{"compound": "interstitial hydrogen in amorphous indium gallium zinc oxide (In:Ga:Zn = 1:3:2)", "method": "DD-PBE0", "remark": "a learned potential made the glass; the activation energy is too high, to judge by measurements", "standard deviation over samples of the long-range migration barrier from the deepest site (charge +1) [eV]": 0.22}
{"compound": "interstitial hydrogen in low-density amorphous InGaZnO4 (4.75 g/cm³)", "method": "HSE06", "remark": "a learned potential made the glass; the activation energy is too high, to judge by measurements", "standard deviation over samples of the long-range migration barrier from the deepest site (charge +1) [eV]": 0.21}